## Y₂HfN₃ (space group P3̄m1, No. 164), neutral missing nitrogen atom (v_N) (next to 3 Hf and 3 Y), 24-atom supercell, elemental reference states
MS-B86bl results
remark: doubtful: it includes the strain energy of another functional's geometry
energy of formation: 3.80 eV

## LaAlGeO₅ (space group C2/c, No. 15), neutral missing lanthanum atom (v_La), 32-atom supercell, elemental reference states
AM05 results
remark: doubtful: it includes the strain energy of another functional's geometry
energy of formation: 13.19 eV

## InGa4NAs4 (space group Cm), neutral In-on-Ga antisite (site 3 of 4), 30-atom cell, from the pure elements
r2SCAN results
energy of formation: 0.47 eV

## CrPd₁₄Ag (space group P4/mmm, No. 123), neutral boron interstitial (Bᵢ), 32-atom supercell, elemental reference states
r2SCAN results
remark: doubtful: it includes the strain energy of another functional's geometry
energy of formation: -0.65 eV